When the gas-phase dissociation Ta(O)Me3 → TaMe3 + O is calculated with PBE0-D3(BJ)//ωB97X-D3(BJ) (remark: not checked against measurements; a ground state's spin is unsure), the bond strength (BDE, 0 K) is 8.52 eV.
We ran DD-r2SCAN on a Mn_Si center in Si2N2O (space group Cmc21) (most stable configuration of each charge state) (remark: not checked against measurements) and found that its defect relaxation volume in charge state -1 at EF = E_VBM is 10.3 Å3 and its V_rel (q = -1, EF = CBM) is 0.2 Å3.
When an In atom (bonded to 6 O at 2.13 to 2.41 Å) in amorphous InGaZnO_x (In/Ga/Zn molar ratio 4/1/1) (pristine structure from quench run 1) is calculated with LAK on r2SCAN geometries (remark: such values missed their lab check, which had only other elements; a learned potential made the glass; the sign means little, as η is near 1), the ¹¹⁵In quadrupole coupling C_Q (eQV_zz/h) is 145 MHz.
When interstitial H in amorphous Ga-Zn oxide (Ga:Zn = 1:5) (charge -1, as a hydroxyl whose O is bonded to Zn at 2.01 Å, Zn at 2.04 Å, Zn at 2.24 Å, with the next O 1.73 Å from H) is calculated with r²SCAN (remark: a learned potential made the glass; this method's wavenumbers just missed their lab check), the harmonic wavenumber of the O–H stretching mode is 3256 cm-1, the r(O–H) is 0.987 Å and the q_Bader(H) is 0.59 e.
We ran RPBE on r2SCAN geometries on zinc diffusing by the vacancy mechanism in ZrN (space group Fm-3m) (replacing nitrogen, with a nitrogen-site vacancy as its partner) (remark: the same calculation in r2SCAN missed its lab check) and found that its Ea for diffusion at constant cv is 2.70 eV.
We ran rev-vdW-DF2 on the reaction MoOCl4* + SiCl3* → MoOCl3* + SiCl4* on Si-terminated hexagonal MoSi2(10-11) (remark: this method missed its lab check; further bonds break past the saddle) and found that its barrier height from the separately adsorbed reactants is 0.87 eV.
We ran LC-ωPBE-D3(BJ)/SMD//B3LYP-D4 on the aqueous cleavage of the Sn-O bond of Sn(OH)3-OIn(OH)2(H2O) (a cluster model of an oxide of In, Ga, Zn or Sn, such as IGZO or ITO) by HF with H3O⁺ (with 3 extra waters treated explicitly, 1 mol L⁻¹ preassembled etchant, metal first coordinates the incoming group) (remark: this method missed its lab check; the change with temperature is unreliable; the metal has fewer neighbors than in many solids, so may react far more easily than its film; the metal may hold too few waters; ωB97M-V's barriers on metals are below measured ones; forms with a further bridge, which can be much lower, were left out) and found that its log10 of the per-bond transition state theory rate in s⁻¹ at 80 °C with 1 M preformed etchant complex is 4.7.
We ran detailed balance with unit sticking on rev-vdW-DF2 on AlI adsorbed on Al-terminated theta-CuAl2(001) (remark: this method missed its lab check on binding energies) and found that its lg(k_des/s⁻¹) at T = 200 °C is -3.7, its lg(k_des/s⁻¹) at T = 300 °C is -0.3 and its lg(k_des/s⁻¹) at T = 400 °C is 2.1.
We ran LDA on r2SCAN+rVV10 geometries on a polar o-phase (Pca21) HfO2 (101) film with 10 layers of metal ions and vacuum on both sides (polar c axis, bare surfaces) (remark: not checked against measurements; includes the effect of the field from its faces' net charge; it may have no barrier to the lower form; only metastable) and found that its slab energy in excess of the bulk crystal divided by the total area of both surfaces is 2.324 J/m2 and its relative energy ΔE referenced to monoclinic P21/c bulk is 576.4 meV per cation.
When body-centred cubic tungsten (100) substrate with a thin melt-quenched SiC coating (44×10¹⁴ atoms/cm² in the layer, 2-sample average, 161 Å² lateral cell) is calculated with r2SCAN + Boltzmann transport (remark: this method missed its lab check; a learned potential made the layer; the bare face reconstructs in this cell), the 1 - p (0 for a specular surface) is 0.552 and the Δρ·d per surface, thick-film limit is 10.74 μΩ cm nm.
When a stack of MoSe2, WSe2 and MoSe2 (bottom to top) in AbA BcB AbA stacking (sites lettered from the bottom, anions in capitals, strained to a common lattice) is calculated with rev-vdW-DF2 with spin-orbit coupling (remark: not checked against measurements), the K-point valence band edge referenced to the upper vacuum level is -5.076 eV, the contribution of layer 1 from the bottom to the valence band maximum is 1 %, the contribution of layer 2 from the bottom to the valence band maximum is 98 %, the contribution of layer 3 from the bottom to the valence band maximum is 1 %, the CB edge position (0.56 of the way from the zone centre to K) vs. top vacuum level is -4.168 eV and the layer-resolved CBM weight (layer 1, numbered bottom to top) is 35 %.
When a Fe_Si center in 4H-SiC (4H polytype, charge +1, spin 3/2, on the hexagonal site of Si, about C3v symmetry, nucleus: Si with 4 C at 1.87 to 1.89 Å, 3.13 Å from the atom with the most spin, mean of 3 alike) is calculated with DD-PBE0 on HSE06 geometries (remark: the ground state is unsure), the integrated spin magnetization in the atom's Voronoi volume is 0.022 electrons.
When a V_P center in 3C-GaP (charge 0, spin 1/2, about Cs symmetry, nucleus: Ga with 3 P at 2.35 to 2.41 Å, with the most spin, mean of 2 alike) is calculated with DD-PBE0 on HSE06 geometries (remark: this charge is never the stable one), the integrated spin magnetization in the atom's Voronoi volume is 0.158 electrons.
We ran ωB97M-V//ωB97X-D3(BJ) on the gas-phase dissociative electron attachment e⁻ + acac → CH3CCHC(O)CH3 + O⁻ (parent molecule: the neutral radical of the acetylacetonato ligand) (remark: not checked against measurements) and found that its thermodynamic threshold energy at 0 K is 4.05 eV.
When a single Al_Si defect 4.5 Å beneath the Si-terminated IrSi(011) surface (c > a > b cell setting) is calculated with RPBE on rescaled rev-vdW-DF2 geometries (remark: the same calculation in rev-vdW-DF2 missed its lab check on pure metals), the substitution energy of Al for Si relative to bulk Al and bulk Si is 0.28 eV.
When an In atom (bonded to 6 O; 2.89 Å from the defect) at interstitial H (charge +1; as a hydroxyl; nearest metals Zn at 2.5 Å, Zn at 2.7 Å, Zn at 2.8 Å, In at 2.9 Å and Ga at 3.6 Å) in amorphous In-Ga-Zn oxide (In:Ga:Zn = 4:2:3) is calculated with r²SCAN (remark: such values missed their lab check, which had only other elements; a learned potential made the glass), the ¹¹⁵In quadrupole coupling C_Q (eQV_zz/h) is -162 MHz and the ηQ is 0.19.
When NH2N* → NH2* + N* on Ir(211) is calculated with optB88-vdW//rev-vdW-DF2 (remark: not checked against measurements), the reaction energy with each species adsorbed separately is -1.58 eV.
We ran PBEsol on PtPb2 (space group I4/mcm) (relaxed using the r2SCAN functional) and found that its a-axis ρ₀λ figure of merit in the constant-mean-free-path approximation is 11.9 ×10⁻¹⁶ Ω m², its ρ₀λ product along c (constant mean free path approximation) is 19.4 ×10⁻¹⁶ Ω m² and its resistivity scaling figure of merit ρλ (constant-λ approximation, from orientation-averaged σ) is 13.7 ×10⁻¹⁶ Ω m².
We ran B3LYP-D4/C-PCM on the aqueous reaction of [B(OH)2F-F]⁻ with OH⁻ that breaks the B–F bond (dissociative mechanism, 3 additional explicit waters, etchant concentration 1 mol/L) (remark: this method missed its lab check; continuum solvation is poor at so high a charge) and found that its Gibbs free energy rise ΔG (25 °C, between the two barrier-defining points of ωB97M-V) is 68.5 kJ mol⁻¹.
We ran LAK on r2SCAN geometries on an In atom (bonded to 5 O; 3.65 Å from the defect) at interstitial H (charge -1; as a hydroxyl; nearest metals Ga at 2.4 Å, Ga at 2.5 Å, Zn at 2.5 Å, Zn at 3.2 Å and In at 3.4 Å) in InGaZnO4 in a low-density amorphous state at 4.75 g/cm³ (remark: such values missed their lab check, which had only other elements; a learned potential made the glass; metals trap two of the electrons, and in HSE06 such forms are almost never as stable as charge +1; includes a lasting rearrangement of the glass; the sign means little, as η is near 1) and found that its ¹¹⁵In quadrupole coupling C_Q (eQV_zz/h) is 260 MHz.
We ran PBEsol on the band of the O-H stretch of weakly hydrogen-bonded OH bonded to Ga (5 modes per cell) on GaN(0001) with three OH and one H2O per four surface Ga atoms (one adsorbate on each) (1.0 nm² surface cell) (remark: not checked against measurements; the slab has an unscreened polarization field) and found that its infrared band strength per cell for out-of-plane polarisation is 26 km/mol.
We ran scalar-relativistic Hartree-Fock on the silver–thallium neutral-atom pair in isolation (lowest state found, E(AB) − E(A) − E(B)) (remark: not checked against measurements) and found that its interaction energy ΔE_int at 0.9 Å is 506.3 eV, its interaction energy ΔE_int at 1 Å is 325.3 eV and its interaction energy ΔE_int at 1.1 Å is 212.2 eV.
We ran HSE06 + Boltzmann transport with a constant relaxation time on SrPt3Al2 (space group P6/mmm) (relaxed using the r2SCAN functional) (remark: the same calculation in r2SCAN missed its lab check on Hall coefficients for a constant mean free path; so anisotropic that a polycrystal's value can lie far from the mean) and found that its normal Hall coefficient at 295 K (low field along a, negative for n-type conduction) is 1.01 ×10⁻¹⁰ m³/C, its 295 K low-field ordinary Hall coefficient (B along c, electrons negative, holes positive) is -3.72 ×10⁻¹⁰ m³/C and its direction-averaged ordinary low-field Hall coefficient RH at 295 K (negative for electrons) is -0.567 ×10⁻¹⁰ m³/C.
When the gas-phase dissociative ionization e⁻ + Ir(MeCp)(C2H4)2 → Ir(C2H4)2 + MeCp⁺ + 2 e⁻ is calculated with ωB97M-V//ωB97X-D3(BJ) (remark: not checked against measurements; a ground state's spin is unsure), the thermodynamic threshold energy at 0 K is 11.73 eV.